When a neutral Ge monovacancy (next to 2 Ge, 2 Pd and 4 Pt) in monoclinic Pt$_{7}$PdGe$_{3}$Si$_{5}$ (Pm, no. 6) (32-atom cell, from the pure elements) is calculated with PBEsol, the formation energy is 0.89 eV. When a N-on-S substitution (site 3 of 5) in triclinic Rb$_{4}$In$_{2}$S$_{5}$ (P$\bar{1}$, no. 2) (10% N) is calculated with r²SCAN+rVV10, the net spin moment of the cell is 1 μB and the largest spin moment on one atom is 0.776 μB. We ran r²SCAN on monoclinic Ba$_{3}$Al$_{2}$GeSi (C2/c, no. 15) and found that its lattice constant a is 6.725 Å, its lattice constant b is 19.99 Å, its lattice constant c is 6.725 Å, its density is 4.227 g/cm³, its mean distance to the nearest neighbour is 2.973 Å and its β of the conventional cell is 99.99 °. When the (11-20) surface of HfPo (P63/mmc) (3.7 Å film) is calculated with WC, the work function is 3.56 eV. We ran HSE06 on a neutral Cr-on-Fe antisite defect in rhombohedral Mo$_{2}$Cr$_{3}$Fe (R$\bar{3}$m, no. 166) (24-atom cell) and found that its density of states within about 0.4 eV of the Fermi level is 0.773 states/eV per atom. We ran r²SCAN on a Fe-on-Mn substitution in monoclinic RaMn$_{2}$O$_{3}$ (C2/m, no. 12) (1 in 12) and found that its lattice constant a is 5.698 Å, its lattice constant b is 10.83 Å, its lattice constant c is 3.675 Å, its mean distance from the doped site to its 5 nearest neighbours is 2.120 Å and its change in volume per atom is -0.376 %. We ran r²SCAN on tetragonal InNbO$_{4}$ (I4$_{1}$/a, no. 88) (remark: doubtful: the cell is unstable against strain in DFT) and found that its elastic constant C11 is 267.0 GPa, its elastic constant C12 is 193.6 GPa, its elastic constant C13 is 91.07 GPa, its elastic constant C33 is 190.7 GPa and its elastic constant C44 is 9.11 GPa. We ran PBEsol on a two-dimensional (2D) nanosheet of UB$_{2}$O$_{6}$ and found that its lattice constant a is 4.205 Å, its lattice constant b is 12.59 Å and its height between the outermost atoms is 3.529 Å. When the (11-20) surface of Ni5Cu (P-6m2) (7.4 Å film) is calculated with PBEsol, the magnetic moment is 0.53 μB/atom. When rhombohedral Zr$_{2}$AlN(11$\bar{2}$0) (R$\bar{3}$m, no. 166) (9.6 Å film) is calculated with optPBE-vdW, the density of states within about 0.2 eV of the Fermi level is 0.478 states/eV per atom. When tetragonal MgCo$_{4}$Sn$_{6}$(001) (I$\bar{4}$2m, no. 121) (9.3 Å film) is calculated with r²SCAN, the mean distance to the nearest neighbour is 2.568 Å, the distance between the film's outermost nuclei is 8.936 Å and the shortest distance between two atoms is 2.461 Å. When v(O) (q = 0) (next to 2 Hf and 1 Nb) in HfNbO₄ (hafnium niobium oxide) (P4̄2₁m, no. 113) (24-atom host supercell, chemical potentials taken from the elemental phases) is calculated with MACE-MPA-0 (machine-learned potential), the formation energy is 6.19 eV.